monoclinic Ag$_{4}$AlGa$_{3}$ (space group C2/m) was studied in r2SCAN meta-GGA, where its elastic tensor component C$_{44}$ equals 10.9 GPa, its elastic tensor component C$_{55}$ equals 33.8 GPa, its elastic tensor component C$_{66}$ equals 15.1 GPa, its elastic tensor component C$_{15}$ equals 13.2 GPa, its elastic tensor component C$_{25}$ equals -4.7 GPa and its elastic tensor component C$_{35}$ equals 0.1 GPa.
Within r2SCAN meta-GGA, tetragonal Pd$_{4}$Sb (space group I4/m) is found to have an elastic tensor component C$_{11}$ of 212 GPa, an elastic tensor component C$_{12}$ of 163 GPa, an elastic tensor component C$_{13}$ of 142 GPa, an elastic tensor component C$_{33}$ of 183 GPa, an elastic tensor component C$_{44}$ of 37.7 GPa and an elastic tensor component C$_{66}$ of 52.0 GPa.